Calculated properties

Formula  Space group  System  Theory  Result
SnSe7  P2  -  r2SCAN+rVV10  magnetic moment 0.0 μB/atom
MnIr2O5  No. 15  -  r2SCAN+U  magnetic moment 0.0 μB/atom
Ti6Fe7Zn5  No. 166  -  r²SCAN  magnetic moment 0.5 μB/atom
LiBa4B3N6  No. 229  -  r²SCAN  bulk modulus 68 GPa
BaTe2O7  No. 15  -  r²SCAN  formation energy -1.6 eV/atom
Mg5VO6  No. 123  -  r²SCAN  formation energy -2.8 eV/atom
Hf2Ni9Ge  No. 123  -  r²SCAN  volume 12 Å³/atom
NbW3O8  No. 47  -  GGA-PBEsol  magnetic moment 0.0 μB/atom
La3Hf4N4  P-3m1  -  r²SCAN  volume 18 Å³/atom
beta-CrPO4  -  -  r2SCAN+U  bulk modulus 133 GPa
Cr3Ti5O16  No. 8  -  r2SCAN+U  largest atomic moment 1.82 μB; magnetisation 0.29 T; lead of parallel spins over the best other order 7 meV per magnetic atom
Nb2O4(SeO3)  No. 4  no spin  r2SCAN+rVV10  calculated band gap 2.9 eV